Simulation summary

fcc Rh Σ5(001) twist GB with W solute, substitutional at Rh site, 2.77 solute atoms/nm²; r2SCAN meta-GGA (remark: the solute changed the boundary's structure); shortest tungsten-rhodium distance: 2.62 angstrom; Q_Bader of solute W: 1.20 e; increase in normal expansion over the pure, solute-free grain boundary: 0.02 angstrom